First-principles data

| Crystal | Space group | Case | Functional | Remark | Result |
|---|---|---|---|---|---|
| cubic CeO<sub>2</sub> | - | tungsten interstitial (W<sub>i</sub>) | HSE06 hybrid DFT | this charge state isn't settled | d<sub>NN</sub>(W–O) at q = +6 1.82 Å; d<sub>NN</sub>(W–O) at q = +4 2.12 Å; d<sub>NN</sub>(W–O) at q = +3 2.16 Å; d<sub>NN</sub>(W–O) at q = +2 2.19 Å |
| tetragonal perovskite PbTiO<sub>3</sub> | - | tungsten interstitial (W<sub>i</sub>) | r2SCAN meta-GGA | this charge state isn't settled | d<sub>NN</sub>(W–O) at q = 0 2.05 Å |
| tetragonal ZrO<sub>2</sub> | - | substitutional tungsten on the zirconium site (W<sub>Zr</sub>) | DD-RSH-CAM | - | d<sub>NN</sub>(W–O) at q = +2 1.81 Å; tungsten displacement from the lattice site in the +2 charge state 0.22 Å; d<sub>NN</sub>(W–O) at q = +1 1.86 Å; tungsten displacement from the lattice site in the +1 charge state 0.19 Å; d<sub>NN</sub>(W–O) at q = 0 2.02 Å; tungsten displacement from the lattice site in the 0 charge state 0.00 Å |
| α-Al2O3 | R-3c | W on Al's site | HSE06 hybrid DFT | this charge state isn't settled | d<sub>NN</sub>(W–O) at q = -4 2.08 Å; tungsten displacement from the lattice site in the -4 charge state 0.34 Å |
| Pb<sub>2</sub>ZrTiO<sub>6</sub> | R3m, #160 | substitutional tungsten on the zirconium site (W<sub>Zr</sub>) | DD-RSH-CAM | - | d<sub>NN</sub>(W–O) at q = +2 1.80 Å; tungsten displacement from the lattice site in the +2 charge state 0.11 Å; d<sub>NN</sub>(W–O) at q = +1 1.77 Å; tungsten displacement from the lattice site in the +1 charge state 0.12 Å; d<sub>NN</sub>(W–O) at q = 0 1.93 Å; tungsten displacement from the lattice site in the 0 charge state 0.14 Å |
| Cu2O | Pn-3m | interstitial W | HSE06 hybrid DFT | this charge state isn't settled | d<sub>NN</sub>(W–O) at q = +1 1.84 Å; d<sub>NN</sub>(W–O) at q = 0 1.81 Å |
| sinoite (Si<sub>2</sub>ON<sub>2</sub>) | - | tungsten interstitial (W<sub>i</sub>) | r2SCAN meta-GGA | - | d<sub>NN</sub>(W–O) at q = +2 2.20 Å; d<sub>NN</sub>(W–N) at q = +1 2.21 Å; d<sub>NN</sub>(W–N) at q = 0 2.19 Å; d<sub>NN</sub>(W–N) at q = -1 2.21 Å; d<sub>NN</sub>(W–N) at q = -2 2.18 Å; d<sub>NN</sub>(W–N) at q = -3 2.24 Å |
| anatase (TiO<sub>2</sub>) | - | substitutional tungsten on the titanium site (W<sub>Ti</sub>) | DD-RSH-CAM | - | d<sub>NN</sub>(W–O) at q = +2 1.88 Å; tungsten displacement from the lattice site in the +2 charge state 0.00 Å; d<sub>NN</sub>(W–O) at q = +1 1.92 Å; tungsten displacement from the lattice site in the +1 charge state 0.01 Å |
| Dy<sub>2</sub>O<sub>3</sub> | Ia-3, #206 | tungsten interstitial (W<sub>i</sub>) | DD-RSH-CAM | - | d<sub>NN</sub>(W–O) at q = +6 1.90 Å; d<sub>NN</sub>(W–O) at q = +5 1.88 Å; d<sub>NN</sub>(W–O) at q = +4 1.99 Å; d<sub>NN</sub>(W–O) at q = +3 2.11 Å; d<sub>NN</sub>(W–O) at q = +2 2.15 Å; d<sub>NN</sub>(W–O) at q = +1 2.22 Å |
| cubic Y<sub>2</sub>O<sub>3</sub> | Ia-3, #206 | tungsten interstitial (W<sub>i</sub>) | HSE06 hybrid DFT | - | d<sub>NN</sub>(W–O) at q = 0 2.28 Å |
| ZnInGaO4 | R3m | W on Ga's site | DD-RSH-CAM | - | d<sub>NN</sub>(W–O) at q = +3 1.81 Å; tungsten displacement from the lattice site in the +3 charge state 0.00 Å; d<sub>NN</sub>(W–O) at q = +2 1.81 Å; tungsten displacement from the lattice site in the +2 charge state 0.07 Å; d<sub>NN</sub>(W–O) at q = +1 1.91 Å; tungsten displacement from the lattice site in the +1 charge state 0.01 Å |
| ferroelectric LiNbO<sub>3</sub> | R3c, #161 | substitutional tungsten on the lithium site (W<sub>Li</sub>) | r2SCAN meta-GGA | - | d<sub>NN</sub>(W–O) at q = +5 1.84 Å; tungsten displacement from the lattice site in the +5 charge state 0.08 Å; d<sub>NN</sub>(W–O) at q = +4 1.85 Å; tungsten displacement from the lattice site in the +4 charge state 0.10 Å; d<sub>NN</sub>(W–O) at q = -1 2.09 Å; tungsten displacement from the lattice site in the -1 charge state 0.39 Å |
| rutile SnO2 | P42/mnm | interstitial W | DD-RSH-CAM | this charge state isn't settled | d<sub>NN</sub>(W–O) at q = +4 1.83 Å; d<sub>NN</sub>(W–O) at q = +3 1.90 Å |
| HfZrO<sub>4</sub> | Cmmm, #65 | substitutional tungsten on the hafnium site (W<sub>Hf</sub>) | HSE06 hybrid DFT | - | d<sub>NN</sub>(W–O) at q = +2 1.91 Å; tungsten displacement from the lattice site in the +2 charge state 0.01 Å; d<sub>NN</sub>(W–O) at q = +1 1.93 Å; tungsten displacement from the lattice site in the +1 charge state 0.00 Å; d<sub>NN</sub>(W–O) at q = 0 2.03 Å; tungsten displacement from the lattice site in the 0 charge state 0.00 Å |